- CsNa₃La₂Ru₂O₁₂ [P-4m2, #115]: DFT (PBEsol) (remark: doubtful: the cell and its end members may not have kept one structure) enthalpy of mixing ΔH_mix from the Fm-3m end members Cs₂LaRuO₆ and Na₂LaRuO₆ -0.143 meV atom⁻¹